* Na5AlO4 (space group Pbca, No. 61): HSE06 calculated band gap Eg 4.2 eV
* Mg3WN4 (space group Pmn21): GW (G0W0 from r²SCAN) calculated band gap Eg 5.2 eV
* Tl3HSe2O8 (space group C2/m, No. 12): HSE06 calculated band gap Eg 5.0 eV
* MnPd3Au12 (space group P4/mmm, No. 123): r2SCAN calculated band gap Eg 0.0 eV
* VAsO4 (space group P2_1/c, No. 14): HSE06 calculated band gap Eg 3.0 eV
* Cs2Yb2BiAs (space group P4mm, No. 99): HSE06 calculated band gap Eg 1.4 eV
* Nd3CoAlS7 (space group P6_3, No. 173): HSE06 (remark: 4f levels left out) calculated band gap Eg 2.0 eV
* TiMo2B2 (space group P4/mbm): r2SCAN calculated band gap Eg 0.0 eV